{"compound": "ordered Ag₂FeSnSe₃.₅S₀.₅", "space_group": "No. 6", "method": "r²SCAN", "remark": "not the ground state; doubtful: it includes the strain energy of another functional's geometry", "excess enthalpy over a mechanical mixture of Pmn21 Ag₂FeSnSe₄ and Pmn21 Ag₂FeSnS₄ [meV/atom]": -0.059}